DFT results

Cl on S's site in free-standing monolayer 2H-MoS2 was studied in HSE06 hybrid DFT (remark: not checked against measurements), where its E_f (q = 0) relative to Cl2 gas and α-S equals 1.31 eV.
Within rev-vdW-DF2, Zr_W with adjacent adsorbed H in monolayer 2H-WSe2 without substrate (remark: the same atoms are lower as another defect; not checked against measurements) is found to have a formation energy when neutral (from hcp Zr, H2 gas and bcc W) of -0.50 eV.
Within r²SCAN+rVV10, Ag_W defect in a free-standing 2H-WS2 monolayer (remark: not checked against measurements) is found to have a formation energy of the neutral defect referenced to fcc Ag and bcc W of 6.57 eV.
O_B next to an adsorbed H atom in freestanding single-layer h-BN was studied in r²SCAN+rVV10 (remark: the same atoms are lower as another defect; depends on the cell's size; a lower bound, as the guest's own compounds aren't counted; not checked against measurements), where its formation energy of the neutral defect under B-rich conditions, with O from O2 gas and H from H2 gas equals 5.31 eV and its formation energy of the neutral defect under N-rich conditions, with O from O2 gas and H from H2 gas equals 2.62 eV.
Within r²SCAN+rVV10, Cu adatom on a freestanding 2H-MoSe2 monolayer (remark: not checked against measurements) is found to have a formation energy of the neutral defect relative to bulk fcc Cu of 2.51 eV.
vanadium on Mo's site beside a vacancy of Te in free-standing monolayer 2H-MoTe2 was studied in rev-vdW-DF2 (remark: a lower bound, as the guest's own compounds aren't counted; not checked against measurements), where its formation energy of the neutral defect under Mo-rich conditions, with μ_V referenced to bcc V equals 2.55 eV and its formation energy of the neutral defect under Te-rich conditions, with μ_V referenced to bcc V equals 2.28 eV.
F substitutional at the S site of freestanding single-layer 1T-PtS2 was studied in rev-vdW-DF2 (remark: a lower bound, as the guest's own compounds aren't counted; not checked against measurements), where its E^f(q = 0) at the Pt-rich limit, F chemical potential set by gaseous F2 equals -1.15 eV and its E^f(q = 0) at the S-rich limit, F chemical potential set by gaseous F2 equals -0.66 eV.
Within rev-vdW-DF2, Au on Pt's site beside a vacancy of Se in free-standing monolayer 1T-PtSe2 (remark: depends on the cell's size; not checked against measurements) is found to have a formation energy when neutral (from fcc Au, fcc Pt and solid Se) of 2.78 eV.
Au substitutional at the S site of freestanding single-layer 1T-SnS2 was studied in r²SCAN+rVV10 (remark: depends on the cell's size; a lower bound, as the guest's own compounds aren't counted; not checked against measurements), where its energy of formation when neutral, tin-rich, taking gold from its fcc crystal equals 1.82 eV and its energy of formation when neutral, sulfur-rich, taking gold from its fcc crystal equals 2.51 eV.